Calculated properties

RPBE//rev-vdW-DF2 run on Cu(iPr-amd) adsorbed on Al/Cu-terminated η2-CuAl(001) (axes b < c < a), iPr-amd: N,N'-diisopropylacetamidinate (remark: the same calculation in rev-vdW-DF2 missed its lab check on binding energies) finished: harmonic Gibbs free energy of adsorption at 10 Pa and 200 °C = -1.05 eV, harmonic Gibbs free energy of adsorption at 10 Pa and 300 °C = -0.74 eV, harmonic Gibbs free energy of adsorption at 10 Pa and 400 °C = -0.42 eV
rev-vdW-DF2 run on Zr(N(CH3)2)4 adsorbed on Al-terminated D023-ZrAl3(110) (remark: this method missed its lab check on binding energies) finished: harmonic Gibbs free energy of adsorption at 10 Pa and 200 °C = -0.59 eV, harmonic Gibbs free energy of adsorption at 10 Pa and 300 °C = -0.20 eV, harmonic Gibbs free energy of adsorption at 10 Pa and 400 °C = 0.19 eV
RPBE//rev-vdW-DF2 run on AlH2Cp adsorbed on Al-terminated Ni2Al3(10-11) (remark: the same calculation in rev-vdW-DF2 missed its lab check on binding energies; an adsorbate's ring lies on the surface, and has nearly left its metal) finished: harmonic Gibbs free energy of adsorption at 10 Pa and 200 °C = 0.43 eV, harmonic Gibbs free energy of adsorption at 10 Pa and 300 °C = 0.75 eV, harmonic Gibbs free energy of adsorption at 10 Pa and 400 °C = 1.07 eV
rev-vdW-DF2 run on CH3F adsorbed on Al/Ru-terminated RuAl(110) (remark: this method missed its lab check on binding energies) finished: harmonic Gibbs free energy of adsorption at 10 Pa and 200 °C = 0.75 eV, harmonic Gibbs free energy of adsorption at 10 Pa and 300 °C = 0.95 eV, harmonic Gibbs free energy of adsorption at 10 Pa and 400 °C = 1.14 eV
RPBE//rev-vdW-DF2 run on Ir(MeCp)(chd) adsorbed on Ir(100), chd: 1,3-cyclohexadiene (remark: the same calculation in rev-vdW-DF2 missed its lab check on binding energies; an adsorbate's ring lies on the surface, and has nearly left its metal) finished: harmonic Gibbs free energy of adsorption at 10 Pa and 200 °C = -0.39 eV, harmonic Gibbs free energy of adsorption at 10 Pa and 300 °C = -0.07 eV, harmonic Gibbs free energy of adsorption at 10 Pa and 400 °C = 0.25 eV
rev-vdW-DF2 run on MoO2I2(ads) on the mixed Mo–Si termination of tetragonal MoSi2(110) (remark: this method missed its lab check on binding energies) finished: harmonic Gibbs free energy of adsorption at 10 Pa and 200 °C = -3.04 eV, harmonic Gibbs free energy of adsorption at 10 Pa and 300 °C = -2.75 eV, harmonic Gibbs free energy of adsorption at 10 Pa and 400 °C = -2.47 eV
r2SCAN+rVV10//rev-vdW-DF2 run on HBr/HfSi(210) (Si termination, lattice parameters b < c < a) (remark: the same calculation in rev-vdW-DF2 missed its lab check on binding energies) finished: harmonic Gibbs free energy of adsorption at 10 Pa and 200 °C = 0.41 eV, harmonic Gibbs free energy of adsorption at 10 Pa and 300 °C = 0.62 eV, harmonic Gibbs free energy of adsorption at 10 Pa and 400 °C = 0.83 eV
optB88-vdW//rev-vdW-DF2 run on HCHO(ads) on NiAl(100) with Al termination (remark: the same calculation in rev-vdW-DF2 missed its lab check on binding energies) finished: harmonic Gibbs free energy of adsorption at 10 Pa and 200 °C = -1.50 eV, harmonic Gibbs free energy of adsorption at 10 Pa and 300 °C = -1.23 eV, harmonic Gibbs free energy of adsorption at 10 Pa and 400 °C = -0.97 eV